Calculated properties

Task: estimate the DFT-HSE06 result for TiZnGa (P6₃/mmc, No. 194).
Answer: heat of formation -0.36 eV per atom

Task: estimate the rVV10 result for V₂Sn₃S₁₀ (C2/m, No. 12).
Answer: heat of formation -0.61 eV per atom

Q: What does rev-vdW-DF2 give for MoIr₅Si₄ (P4/mmm, No. 123) (remark: doubtful: it includes the strain energy of another functional's geometry)?
A: The heat of formation is -0.33 eV per atom.

Q: What does PBE+U give for ZnCo₂Cr₂O₈ (P2₁, No. 4)?
A: The heat of formation is -1.58 eV per atom.

Q: What does optB86b-vdW give for Sr₄IrAg₃ (R-3m, No. 166) (remark: doubtful: it includes the strain energy of another functional's geometry)?
A: The heat of formation is -0.24 eV per atom.

Task: estimate the rev-vdW-DF2 result for MgGa₂SnO₆ (P-3m1, No. 164).
Answer: heat of formation -2.06 eV per atom

Q: What does DFT-r2SCAN give for Ni₃Sn (I4/mmm, No. 139)?
A: The heat of formation is -0.11 eV per atom.
Experimentally, Ni3Sn (LT, P63/mmc) has a formation enthalpy of -99.6 kJ/mol (298 K, nominal composition Ni0.74Sn0.26, tin solution calorimetry).

Q: What does WC give for Ti₂TaW₆ (C2/m, No. 12) (remark: doubtful: it includes the strain energy of another functional's geometry)?
A: The heat of formation is -0.08 eV per atom.

Q: What does N12 give for CoSb2O6 (P-31m)?
A: The heat of formation is -1.22 eV per atom.

Task: estimate the OFR2 result for ZrCu2Si (P63/mmc).
Answer: heat of formation -0.39 eV per atom

Task: estimate the DFT-HSE06 result for Pb₅Ge₃O₈ (Cm, No. 8).
Answer: heat of formation -1.09 eV per atom

Task: estimate the DFT-PBEsol result for LaTiO₃ (P6₃/mmc, No. 194).
Answer: heat of formation -3.18 eV per atom

Q: What does PET-OMat-S (machine-learned potential) give for HfSnPt₂S₈ (C2/m, No. 12)?
A: The heat of formation is -0.63 eV per atom.

Task: estimate the DFT-PBEsol result for MgAu₂SiTe₄ (I-42m, No. 121).
Answer: heat of formation -0.15 eV per atom

Task: estimate the r²SCAN+rVV10 result for Nb3CrN3 (Immm).
Answer: heat of formation -1.02 eV per atom

Task: estimate the PET-OMat-S (machine-learned potential) result for Cr2TiNbN4 (Cm).
Answer: heat of formation -0.90 eV per atom

Q: What does DFT-PBEsol give for Sn₂SO₅ (P-42₁c, No. 114)?
A: The heat of formation is -1.44 eV per atom.

Task: estimate the PET-OMat-S (machine-learned potential) result for Mg3Cu4Al (I4/mmm).
Answer: heat of formation -0.15 eV per atom

Task: estimate the BLYP result for Rb₂AuRhF₆ (Fm-3m, No. 225) (remark: doubtful: it includes the strain energy of another functional's geometry).
Answer: heat of formation -2.03 eV per atom

Q: What does RPA@PBEsol give for MgMnIrPt (F-43m, No. 216) (remark: not the ground state; doubtful: it includes the strain energy of another functional's geometry)?
A: The heat of formation is -0.47 eV per atom.

Q: What does vdW-DF-cx give for Ga₄Al₃N₂As₅ (R3m, No. 160) (remark: doubtful: it includes the strain energy of another functional's geometry)?
A: The heat of formation is -0.34 eV per atom.

Q: What does DFT-r2SCAN give for Sr₂NiO₃F (P4/nmm, No. 129)?
A: The heat of formation is -2.62 eV per atom.

Task: estimate the PET-OMat-S (machine-learned potential) result for Pt₂Sn (P6₃/mmc, No. 194).
Answer: heat of formation -0.32 eV per atom

Q: What does mBEEF give for NiGe₃S₄ (Pmmm, No. 47) (remark: doubtful: it includes the strain energy of another functional's geometry)?
A: The heat of formation is -0.10 eV per atom.